DFT results

HSE06 ΔSCF run on layer of (001)-oriented m-HfO₂ with an amorphous SiO₂ underlayer, O atom (bonded to 1 O at 1.44 Å, 1 Hf at 2.06 Å and 1 Y at 2.44 Å; bonded to the added Y; 0.6 Å into the monoclinic HfO2 from the interface) at Y on Hf's site (charge +1; 1.0 Å into the monoclinic HfO2 from the interface) in a stack (remark: atoms' shifts narrowly missed their lab check; one small model of the interface) finished: core-level O 1s binding-energy shift (relative to the mean line inside the monoclinic HfO2 without the defect) = 2.64 eV
HSE06 ΔSCF run on a-SiO₂ on a-InGaZnO₄ (model 2), O atom (bonded to 2 Ga at 1.88 to 1.89 Å, 1 Zn at 2.04 Å and 1 In at 2.21 Å; 2.6 Å from the defect's centre; 2.2 Å into the amorphous InGaZnO4 from the interface) at an O vacancy with added F (charge +1; 4.0 Å into the amorphous InGaZnO4 from the interface) in a stack (remark: atoms' shifts narrowly missed their lab check; one small model of the interface; includes a wider rearrangement of the stack; atoms move off their sites) finished: core-level O 1s binding-energy shift (relative to the mean line inside the amorphous InGaZnO4 without the defect) = 1.08 eV
HSE06 ΔSCF on r²SCAN geometries run on amorphous In-Ga-Zn oxide (In:Ga:Zn = 3:1:1), O atom (neighbours Ga at 2.09 Å (which has 5 O), In at 2.18 Å (5 O), In at 2.18 Å (6 O), Zn at 2.29 Å (4 O), In at 2.29 Å (6 O)), defect-free, quenched sample 7 (remark: not checked against measurements; a learned potential made the glass) finished: core-level O 1s binding-energy shift (relative to its element's mean in the defect-free film) = -0.06 eV
PBEsol ΔSCF on r²SCAN+rVV10 geometries run on bare Cu2O(111), O atom (in C2F3O2; bonded to C, and to Cu of the surface) of reacted CF3COOH (split into C2F3O2 (on Cu) and H (on O)), coverage 0.81 per nm² (remark: not checked against measurements; another termination may be more stable; the surface is metastable, as it has a lower form; includes a rearrangement of the slab; other products may be lower) finished: core-level O 1s binding-energy shift (relative to O bonded to C in gaseous CF3COOH) = -2.12 eV
r²SCAN ΔSCF run on amorphous oxide of In and Zn in the atomic ratio 2:1, O atom (neighbours Zn at 1.99 Å (which has 4 O), In at 2.09 Å (4 O), In at 2.18 Å (5 O), In at 2.30 Å (5 O); 2.65 Å from the defect) at an O vacancy holding one H (charge +1; as H on metal; the missing O was bonded to 4 In; nearest metals In at 1.9 Å, In at 2.4 Å, In at 2.4 Å, In at 2.8 Å and Zn at 3.5 Å) (remark: not checked against measurements; a learned potential made the glass; without the cell's charged background, about 0.2 eV higher per unit of positive charge) finished: core-level O 1s binding-energy shift (relative to its element's mean in the defect-free film) = 0.19 eV
r²SCAN ΔSCF run on amorphous oxide of In and Zn in the atomic ratio 1:1, O atom (neighbours In at 2.06 Å (which has 5 O), In at 2.08 Å (5 O), In at 2.17 Å (4 O); 2.54 Å from the defect) at interstitial H (charge -1; as H on metal; nearest metals In at 1.9 Å, Zn at 2.0 Å, In at 2.2 Å, In at 3.0 Å and In at 3.4 Å) (remark: not checked against measurements; a learned potential made the glass; usually not the lowest form at this charge; includes a lasting rearrangement of the glass; without the cell's charged background, about 0.2 eV higher per unit of positive charge) finished: core-level O 1s binding-energy shift (relative to its element's mean in the defect-free film) = -0.35 eV
PBEsol ΔSCF on HSE06 geometries run on HfO₂/SiO₂ on (001) Si₀.₇₅Ge₀.₂₅ coherently strained to silicon, O atom (bonded to 2 Si at 1.60 to 1.64 Å with an angle of 143°; 5.0 Å from the defect's centre; 1.1 Å into the amorphous SiO2 from the Si0.75Ge0.25/SiO2 interface at the channel's upper face) at a Si vacancy with added 3 H (charge -1; 3.2 Å into the Si0.75Ge0.25 from the Si0.75Ge0.25/SiO2 interface at the channel's upper face) in a stack (remark: atoms' shifts narrowly missed their lab check; one small model of the interface; the alloy is an ordered stand-in) finished: core-level O 1s binding-energy shift (relative to the mean line inside the amorphous SiO2 on the channel's upper face without the defect) = -0.70 eV, initial-state part of the O 1s shift (relative to the mean line inside the amorphous SiO2 on the channel's upper face without the defect) = -0.30 eV, final-state (screening) part of the O 1s shift (relative to the mean line inside the amorphous SiO2 on the channel's upper face without the defect) = -0.40 eV
r²SCAN ΔSCF on HSE06 geometries run on layer of (100)-oriented o-Hf₀.₅Zr₀.₅O₂ with an amorphous SiO₂ underlayer, O atom (bonded to 1 Si at 1.65 Å, 1 Zr at 2.07 Å and 1 Hf at 2.47 Å; 3.6 Å from the defect's centre; at the interface) at an O vacancy with added 2 H (charge +2; 0.7 Å into the amorphous SiO2 from the interface) in a stack (remark: atoms' shifts narrowly missed their lab check; one small model of the interface; the alloy is an ordered stand-in; includes a wider rearrangement of the stack) finished: core-level O 1s binding-energy shift (relative to the mean line inside the orthorhombic Hf0.5Zr0.5O2 without the defect) = 1.10 eV
r²SCAN ΔSCF run on amorphous SiO2 between Mo(110) electrodes with 1.8 more O per nm², O atom (bonded to 1 Si at 1.61 Å and 1 Ti at 1.89 Å with an angle of 99°; bonded to the added Ti; 3.3 Å into the amorphous SiO2 from the electrode's outer plane) at Ti on Si's site (2.5 Å into the amorphous SiO2 from the electrode's outer plane) in a stack (remark: atoms' shifts narrowly missed their lab check; one small model of the interface; the stack has a lower, rebuilt form; includes a wider rearrangement of the stack; a final state screened by an electron from the metal, up to 1 eV under the poorly screened one; the shift's zero is unsure by a few tenths of an eV) finished: core-level O 1s binding-energy shift (relative to the mean line 3 to 5.5 Å from the metal in the amorphous SiO2 without the defect) = -1.91 eV
HSE06 ΔSCF on r²SCAN+rVV10 geometries run on a-Al₂O₃ (7.2 OH/nm²), O atom (bonded to C and Si, and to Al of the surface) of intact adsorbed Si(OEt)4, coverage 0.45 × 10¹⁴ cm⁻² (remark: not checked against measurements; one small patch, and a learned potential made the glass; the surface is metastable, as it has a lower form) finished: core-level O 1s binding-energy shift (relative to O bonded to C and Si in gaseous Si(OEt)4) = 1.06 eV
PBEsol ΔSCF on HSE06 geometries run on SiO₂ on the polar planes of GaN, O atom (bonded to 2 Si at 1.56 to 1.66 Å with an angle of 168°; 2.4 Å from the defect's centre; 3.2 Å into the amorphous SiO2 from the interface at the Ga face (0001) of GaN) at an O vacancy (charge +2; 2.5 Å into the amorphous SiO2 from the interface at the Ga face (0001) of GaN) in a stack (remark: atoms' shifts narrowly missed their lab check; one small model of the interface; a bond of the stack has broken; this charge may be bound only by the small cell) finished: core-level O 1s binding-energy shift (relative to the mean line inside the amorphous SiO2 without the defect) = 1.93 eV, initial-state part of the O 1s shift (relative to the mean line inside the amorphous SiO2 without the defect) = 2.24 eV, final-state (screening) part of the O 1s shift (relative to the mean line inside the amorphous SiO2 without the defect) = -0.31 eV
LAK ΔSCF on r²SCAN geometries run on amorphous oxide of In and Zn in the atomic ratio 5:1, O atom (of a hydroxyl; neighbours In at 2.26 Å (which has 5 O), In at 2.26 Å (6 O), In at 2.30 Å (5 O); H at 1.020 Å; 1.02 Å from the defect) at interstitial H (charge +1; as a hydroxyl; nearest metals In at 2.6 Å, In at 2.6 Å, In at 2.6 Å, In at 2.8 Å and Zn at 2.8 Å) (remark: a learned potential made the glass; includes a lasting rearrangement of the glass; without the cell's charged background, about 0.2 eV higher per unit of positive charge) finished: core-level O 1s binding-energy shift (relative to its element's mean in the defect-free film) = 1.12 eV
r²SCAN ΔSCF run on hexagonal La2O3 in P-3m1, Ge on La's site next to Hf on La's site, charge +2, atom: O with 1 Ge at 1.81 Å, 1 Hf at 2.17 Å and 2 La at 2.56 to 2.57 Å, 1.8 Å from the defect (remark: such values missed their lab check) finished: core-level O 1s binding-energy shift (relative to the same site in the perfect crystal) = 1.53 eV, core-level O 1s binding-energy shift (relative to the mean over O's sites in the perfect crystal) = 1.66 eV, initial-state part of the O 1s shift (relative to the same site in the perfect crystal) = 1.12 eV, final-state (screening) part of the O 1s shift (relative to the same site in the perfect crystal) = 0.41 eV
HSE06 ΔSCF on r²SCAN geometries run on In-Ga-Zn oxide (amorphous, 2:1:2 metal atomic ratio), O atom (neighbours Zn at 1.94 Å (which has 4 O), Zn at 1.95 Å (5 O), Zn at 1.96 Å (4 O), Zn at 2.02 Å (4 O)), sample 5, generated by quenching, no defect introduced (remark: not checked against measurements; a learned potential made the glass) finished: core-level O 1s binding-energy shift (relative to its element's mean in the defect-free film) = 0.21 eV
r²SCAN ΔSCF run on amorphous In-Ga-Zn oxide (In:Ga:Zn = 2:1:3), O atom (of a hydroxyl; neighbours Zn at 2.07 Å (which has 4 O), In at 2.18 Å (6 O), In at 2.38 Å (5 O); H at 0.972 Å; 0.97 Å from the defect) at interstitial H (charge -1; as a hydroxyl; nearest metals Zn at 2.5 Å, In at 2.5 Å, Zn at 2.5 Å, Zn at 2.6 Å and In at 2.7 Å) (remark: a learned potential made the glass; it may ionize in a larger cell; metals trap two of the electrons, and in HSE06 such forms are almost never as stable as charge +1; without the cell's charged background, about 0.2 eV higher per unit of positive charge) finished: core-level O 1s binding-energy shift (relative to its element's mean in the defect-free film) = 1.41 eV
HSE06 ΔSCF on r²SCAN+rVV10 geometries run on monoclinic ZrO₂(1̄11) hydroxylated to 4.5 bridged OH groups/nm², O atom (bonded to C, and to Zr of the surface) of intact adsorbed benzaldehyde, coverage 0.75 × 10¹⁴ cm⁻² (remark: not checked against measurements; a bond of the surface opens) finished: core-level O 1s binding-energy shift (relative to O bonded to C in gaseous benzaldehyde) = -2.01 eV